Computed values

| crystal | space group | system | observed | theory | result |
|---|---|---|---|---|---|
| MoTiSe$_{2}$Te$_{2}$ | P3m1 | - | - | rev-vdW-DF2 | a 3.496 Å; c-axis lattice parameter 13.36 Å |
| NbTiSi$_{4}$ | F222 | - | - | PBEsol | a 4.782 Å; b 8.254 Å; c-axis lattice parameter 8.571 Å; ρ 4.970 g/cc; mean distance to the closest neighbouring atom 2.533 Å; shortest interatomic contact 2.517 Å |
| sodium ozonide (NaO$_{3}$) | I4/mcm | - | - | PBE | a 8.203 Å; c-axis lattice parameter 6.079 Å; ρ 2.305 g/cc; mean distance to the closest neighbouring atom 1.675 Å; average distance between Na and its 8 nearest neighbours 2.589 Å |
| AlGaLi$_{2}$O$_{4}$ | C222$_{1}$ | gallium-site silicon, 1 in 4 | - | PBE | a 7.480 Å; b 7.512 Å; c-axis lattice parameter 6.381 Å; average nearest-neighbor distance at the 4-coordinate dopant site 1.665 Å; ΔV$_{atom}$/V$_{atom}$ 0.347 % |
| graphite (C) | P63/mmc | P substituting for C (site 1 of 2), 1 in 48 | - | rVV10 | a 2.488 Å; c-axis lattice parameter 6.863 Å; average nearest-neighbor distance at the 3-coordinate dopant site 1.693 Å; ΔV$_{atom}$/V$_{atom}$ 3.821 % |
| InNi$_{4}$Sb | P$\bar{6}$m2 | - | - | PBE | a 4.300 Å; c-axis lattice parameter 5.281 Å; ρ 9.258 g/cc; mean distance to the closest neighbouring atom 2.532 Å; shortest interatomic contact 2.482 Å |
| PdAu | R-3m | Ag substituting for Au, under +0.8% of biaxial strain in the (0001) plane ({111} on the underlying cubic axes), 6.25% Ag | - | PBEsol | a 2.840 Å; c-axis lattice parameter 13.60 Å; average nearest-neighbor distance at the 12-coordinate dopant site 2.814 Å; ΔV$_{atom}$/V$_{atom}$ -0.120 % |
| SnCu$_{3}$ | P6$_{3}$/mmc | - | SnCu3 (orthorhombic Cu3Ti type, Pmmn): density = 8.9 g/cm³ | PBE | a 5.605 Å; c-axis lattice parameter 4.308 Å; ρ 8.765 g/cc; mean distance to the closest neighbouring atom 2.649 Å; shortest interatomic contact 2.611 Å |